First-principles data

A neutral tellurium self-interstitial in triclinic ordered Cd0.25Hg0.5Zn0.25Te (P1) (32 atoms per supercell) was studied in DFT-PBEsol, where its theoretical occupied-unoccupied gap equals 0.043 eV. Within DFT (r2SCAN), the (001) facet of monoclinic Hf1 O4 V1 (P2_1/c) (t_film = 14.6 Å) is found to have a surface energy of 1.04 J/m². A neutral As-on-P antisite (next to 4 Al) in GaAl3P2As2 (P3m1) (32-atom cell) was studied in WC, where its theoretical maximum gap around the Fermi energy equals 1.284 eV and its theoretical occupied-unoccupied gap equals 1.284 eV. Within PET-OMAD-S (machine-learned potential), calcium substituting for tantalum in trigonal Si2 Ta1 (P3_112) (1 out of 9) is found to have a substitution energy of 2.81 eV. Within hybrid DFT (HSE06), scandium substituting for vanadium (3-fold site) in hexagonal Ba3 O3 S4 V2 (P6_3) (1 out of 4) is found to have a total spin moment per cell of 2 μB and a largest atomic spin magnetic moment of 1.553 μB. triclinic C1 Cs6 P5 Pt3 (P1) (dopants on mutually distant sites) was studied in B3LYP, where its theoretical maximum gap around the Fermi energy equals 1.180 eV and its theoretical occupied-unoccupied gap equals 1.180 eV. Within DFT-PBEsol, niobium substituting for molybdenum (site 1 of 2) in orthorhombic Co5 Mo2 Rh1 (Amm2) (1 out of 8) (remark: doubtful: the average over energy may be far from the value at the Fermi level itself, and can even change the other way) is found to have a N(E) within ~0.4 eV of EF of 0.882 states/eV per atom and a degree of spin polarisation around EF of -1.93 %. Within DFT-PBEsol, the (110) surface of Ti4Ta2C5 (C2/m) (4.4 Å film) is found to have a N(E) within ~0.2 eV of EF of 0.612 states/eV per atom. Within hybrid DFT (HSE06), monoclinic Al1 As3 In2 (Pm) is found to have a theoretical maximum gap around the Fermi energy of 1.058 eV and a theoretical occupied-unoccupied gap of 1.058 eV. Within hybrid DFT (HSE06), a (101) film of RhSn2 (about 11 Å thick, with Ge for the outermost Sn) is found to have a theoretical band gap of 0.00 eV. tetragonal Ru4 Ti5 W1 (P4/mmm) was studied in hybrid DFT (HSE06), where its N(E) within ~0.2 eV of EF equals 0.308 states/eV per atom. Within DFT (r2SCAN), tetragonal ordered In0.8Al0.2Sb (I-4) is found to have a cell parameter a of 10.23 Å and a c-axis length of 6.477 Å. Within DFT (r2SCAN), the (101) facet of tetragonal Hg1 S1 (P4_2/mnm) (t_film = 14.4 Å) is found to have a mean nearest-neighbour (NN) spacing of 2.354 Å, a film thickness measured between the outermost atomic centers of 12.74 Å and a separation of the closest pair of atoms of 2.347 Å. Manganese substituting for iron in tetragonal C1 Fe1 Y1 (P4_2/mmc) (1 out of 8) was studied in r²SCAN+rVV10, where its largest atomic spin magnetic moment equals 2.934 μB. Within MACE-MPA-0 (machine-learned potential), tetragonal ordered Ge0.75Si0.25 (I-42d) is found to have a ΔEf of 0.01 eV/atom. Within PET-OMat-S (machine-learned potential), carbon substituting for nitrogen in antiperovskite Co3CuN (1 out of 8) is found to have a substitution energy of 0.60 eV. Within BEEF-vdW, the (100) facet of tetragonal Cu1 P2 Pd7 (I4/mmm) (t_film = 7.8 Å) is found to have a N(E) within ~0.2 eV of EF of 0.521 states/eV per atom. Cadmium substituting for titanium in orthorhombic BaTiO3 (8.33% Cd substitution) was studied in DFT (r2SCAN) (remark: doubtful), where its total spin moment per cell equals 1.989 μB. The (010) surface of Ag2AlTe3 (Cc) (13.3 Å film) was studied in r²SCAN+SOC, where its N(E) within ~0.2 eV of EF equals 0.596 states/eV per atom. The (110) surface of RhCoZnAl (F-43m) (10.3 Å film) was studied in DFT (LDA) (remark: doubtful: it includes the strain energy of another functional's geometry), where its surface energy equals 2.37 J/m². Within MS1, a neutral missing titanium atom in cubic Al1 O6 Sr2 Ti1 (Fm-3m) (40 atoms per supercell) is found to have a N(E) within ~0.4 eV of EF of 0.732 states/eV per atom. Within DFT (r2SCAN), a neutral missing scandium atom (site 2 of 2) in rhombohedral Li1 O6 Sc2 Ta1 (R3) (70-atom host supercell, chemical potentials taken from the elemental phases) is found to have an energy of formation of 14.38 eV. Within SevenNet-l3i5 (machine-learned potential), neutral zinc on the beryllium site (site 1 of 2) in monoclinic Be2 Cd2 S7 Zn3 (Cm) (42-atom host supercell, chemical potentials taken from the elemental phases) is found to have an energy of formation of 0.35 eV. Within MACE-MPA-0 (machine-learned potential), rhombohedral Ac1 Cs1 S1 Se1 (R3m) is found to have a lowest zone-centre optic mode frequency (negative when imaginary) of 36.91 cm^-1. Within hybrid DFT (HSE06), Si substituting for Ga in Ba2GaSn6 (Fm-3m) (1 in 4) is found to have a N(E) within ~0.4 eV of EF of 0.438 states/eV per atom. Within r²SCAN+D3(BJ)-ATM, neutral ruthenium on the phosphorus site in trigonal P2 Ru1 Sc6 (P31m) (27-atom host supercell, chemical potentials taken from the elemental phases) is found to have an energy of formation of 2.48 eV. Within DFT-PBEsol, cubic Nb1 Ni5 (F-43m) is found to have a compression modulus of 238 GPa. Within MS0, a (100)-oriented film of As1 Cu1 Se2 (thickness ≈ 8 Å, indices referred to the ordered cell) is found to have an EA of 4.50 eV. The (100) surface of CaFeNiAs2 (I-4m2) (7.9 Å film) was studied in DFT-PBEsol (remark: not the ground state), where its N(E) within ~0.2 eV of EF equals 0.791 states/eV per atom, its degree of spin polarisation around EF equals -18.92 % and its largest atomic spin magnetic moment equals 1.496 μB. monoclinic Co1 O6 Te2 Zn1 (P2_1/c) was studied in hybrid DFT (HSE06), where its mean bond length at the Co site for 6-fold coordination equals 2.169 Å and its mean bond length at the Zn site for 6-fold coordination equals 2.181 Å. A neutral Ni vacancy in Sr2NiCuSb2 (P-6m2) (24-atom cell, from the pure elements) was studied in PET-OMat-S (machine-learned potential), where its energy of formation equals 0.12 eV. A 2D form of monoclinic Co1 Ta1 Te2 (P2_1/c) (1 monolayer) was studied in BEEF-vdW (remark: doubtful: it includes the strain energy of another functional's geometry), where its ΔEf equals -0.23 eV/atom.